Simulation summary

B2 RuAl [Pm-3m], at 2.5 GPa by WC -> density of states within about 0.2 eV of the Fermi level 0.784 states/eV per atom, mean Fermi velocity 5.620 10⁵ m/s